Formula, Case, Theory, Remark, Result
the reaction SiCl2N(C(CH3)(NCH3))(CH3)* → Me-amd* + SiCl2* on Ni-terminated δ-Ni2Si(100) (axes b < a < c), "Me-amd: N,N'-dimethylacetamidinate", rev-vdW-DF2, not checked against measurements, energy of reaction with all species adsorbed separately 0.14 eV
amorphous SiO2 with 4.1 OH per nm², "reaction [C5H9O2]* + Mo(CO)6 → [C5H9O2]Mo(CO)5* + CO at a full inhibitor layer of pivalic acid (bound by tBuCOOH + OH* → C5H9O2* + H2O; 2.8 per nm²), less one molecule per cell,, 1.45 nm² cell", HSE06-D3(BJ)//r2SCAN+rVV10, not checked against measurements; one patch of a glass that a learned potential made; the separated products may be too high; the slab has a lower form, "ΔE, separated reactants → separated products 0.40 eV"
surface reaction IrF₆(ads) + SiCl₃(ads) → IrF₅(ads) + SiCl₃F(ads) on Si-terminated IrSi(011) (lattice parameters b < a < c), -, r2SCAN+rVV10//rev-vdW-DF2, this method puts whole depositions too far uphill, energy of reaction with all species adsorbed separately -1.23 eV
Ru(0001) with a terrace F coverage of 1.0 nm⁻², "etch step *RuO + *F → RuOF(g) (the Ru is an adatom, and takes F from the terrace), 1.01 nm² surface cell", rev-vdW-DF2//r2SCAN+rVV10, not checked against measurements; a structure isn't fully relaxed, "reaction energy to the adsorbed products, before desorption -0.34 eV; E_rxn to the adsorbed product (lowest-energy configuration found) -0.56 eV"